Calculated properties

We ran r2SCAN molecular dynamics on the recoil ejection of O from the surface of surface obtained by adding 5.3 O atoms per nm² to bare Ru(0001) (outward normal impulse on an outermost oxygen atom bound to the surface via 3 ruthenium neighbors, recoil energy 5.67 eV, one trajectory in a 0.76 nm² simulation cell at 0 K) and found that its restoring force F acting on the recoiling O atom at 6.82 fs is 4.57 eV/Å, its restoring force F acting on the recoiling O atom at 15.82 fs is 2.60 eV/Å, its restoring force F acting on the recoiling O atom at 29.09 fs is 1.22 eV/Å, its restoring force F acting on the recoiling O atom at 43.62 fs is 0.50 eV/Å and its restoring force F acting on the recoiling O atom at 64.62 fs is 0.26 eV/Å.
We ran a mean-field microkinetic model on optB88-vdW//rev-vdW-DF2 (worse than guessing on published processes) on thermal ALD of ZrAl3 on Al-terminated D023-ZrAl3(110) from Zr(N(CH3)2)4, then Al(CH3)2Cl, then H2 (doses: 10 Pa for 2 s then 100 Pa for 10 s then 100 Pa for 10 s, with 5 s purges) (remark: this model missed its lab check; growth from the precursor alone may be false; the model has no sink for the precursor's carbon, so any that stays limits growth; saturation is unsure, as dense layers rebuild the surface; no growth of ZrAl3, with solid C favoured; that may be false, as this functional puts deposition too far uphill; the precursor alone deposits more if its residues can form a compound) and found that its net GPC (Al, 300 °C) is -0.099 atoms/nm² and its net GPC (Zr, 300 °C) is -0.033 atoms/nm².
When a pair made of a lithium substitutional on aluminum and a magnesium substitutional on aluminum in AlN (charge -1, spin 1, about Cs symmetry, nucleus: Al with 4 N at 1.84 to 1.90 Å, 3.87 Å from the atom with the most spin, mean of 2 alike) is calculated with PBEsol on HSE06 geometries, the quadrupole coupling constant CQ(²⁷Al) is 4.77 MHz and the local spin population from Voronoi analysis is 0.000 electrons.
We ran transition-state theory on PBEsol with r2SCAN+rVV10's prefactor on a single hydrogen adatom on a bare MgO(100) surface (remark: the same calculation in r2SCAN+rVV10 missed its lab check on barriers) and found that its hop frequency per pathway in the easiest direction at 25 °C is 4.2e+07 s⁻¹, its hop frequency per pathway in the easiest direction at 100 °C is 7.9e+08 s⁻¹, its hop frequency per pathway in the easiest direction at 250 °C is 2.5e+10 s⁻¹ and its hop frequency per pathway in the easiest direction at 400 °C is 1.9e+11 s⁻¹.
We ran r2SCAN+rVV10 on a Pca2_1 Hf0.5Zr0.5O2 (011) slab in vacuum (6 cation layers) (polar axis along c, alternating Hf and Zr planes, 1 OH⁻ adsorbed on the positive surface and 1 H⁺ on the negative surface per 37 Å² cell) (remark: not checked against measurements; the bare film is only metastable; sensitive to the arrangement of H) and found that its Δ(E_vac − E_VBM) relative to the bare film (bulk VBM, mean of the two faces) is -0.15 eV.
When interstitial Fe in 2H-MoSe2 (P63/mmc) is calculated with r2SCAN+rVV10, the Bader charge on Fe for defect charge state q = +2 is 1.04 e, the Bader charge on Fe for defect charge state q = +1 is 0.68 e, the Bader charge on Fe for defect charge state q = 0 is 0.56 e and the Bader charge on Fe for defect charge state q = -1 is 0.50 e.
When the etch step (*Ge)SiHF2 + HF(g) + H2O(g) → *GeH + H2O(g) + SiHF3(g) (HF breaking the last Si-Ge back bond, with H2O as the proton's relay) on Ge(111) with a single hydrogen atom chemisorbed on each first-layer germanium atom (supercell cross-section 1.25 nm²) is calculated with r2SCAN+rVV10, the ΔZPE for co-adsorption of both molecules prior to reaction is 0.17 eV.
We ran PBE0-D4//rev-vdW-DF2 on bulk solid V(C5H5)2F (molecular solid crystallizing in P2/c, primitive cell containing 4 formula units) (remark: the same calculation in rev-vdW-DF2 missed its lab check on differences between like compounds) and found that its magnitude of the static lattice energy (vibrations neglected) is 98.5 kJ/mol, its molar enthalpy of sublimation at T = 298 K is 92.1 kJ/mol and its DFT-D4 dispersion term in the electronic sublimation energy is 76.2 kJ/mol.
When H elimination from adsorbed SiH4 to adsorbed SiH3 on Si-terminated IrSi(011) (lattice axes b < a < c) carrying 5.7 F/nm² (cell cross-section 1.57 nm^2) is calculated with r2SCAN+rVV10//rev-vdW-DF2 (remark: the same calculation in rev-vdW-DF2 missed its lab check on clean surfaces' barriers; the layer has a lower arrangement that the search missed; the saddle has no imaginary mode on a rigid slab; the surface itself rearranges; the layer rearranges into a lower form than its reference), the transition-state energy relative to the gas-phase reactant is -1.54 eV.
We ran rev-vdW-DF2 on an ordered monolayer of the phosphonic acid C8H19O3P (R-PO(OH)2 → RPO3H* + ½ H2, R = octyl) on bare CoSi2(111), ending in a Si-Co-Si trilayer (coverage 4.1 molecules nm⁻², 2 per surface cell) (remark: a packing that reacted further is lower, so the layer may not last; a proton has passed between the heads, so the equation gives their average form; includes a rearrangement of the surface) and found that its count of tail torsion angles in the gauche state is 0 per cell, its mean count of surface attachment bonds is 2 per molecule and its mean molecule–substrate oxygen–silicon bond distance is 1.83 Å.
When the gas-phase proton-transfer reaction MoOCl4 + CH3CH2OH → MoO(CH3CH2O)Cl3 + HCl is calculated with transition-state theory with Eckart tunneling on ωB97M-V//ωB97X-D3(BJ) (remark: this method missed its lab check on rates), the log10 of the reaction efficiency k/k_coll at 100 °C in the high-pressure limit is -5.6, the log10 of the reaction efficiency k/k_coll at 200 °C in the high-pressure limit is -5.6, the log10 of the reaction efficiency k/k_coll at 300 °C in the high-pressure limit is -5.6 and the log10 of the reaction efficiency k/k_coll at 400 °C in the high-pressure limit is -5.6.
When the addition channel of the gas-phase WO2Cl2 + HF reaction leading to WO(OH)Cl2F is calculated with r2SCAN-D4//ωB97X-D3(BJ) (remark: not checked against measurements; part of the path wasn't followed, so the barrier may be higher), the activation enthalpy ΔH‡ at 298 K for the singlet pathway from isolated reactants is 11.7 kJ/mol.